Calculated properties

- Ba10V6O25 in P-6, element: O: r2SCAN, initial state alone mean initial-state estimate of the O 1s binding energy 527.72 eV, range of the initial-state estimates of O 1s over the sites 2.77 eV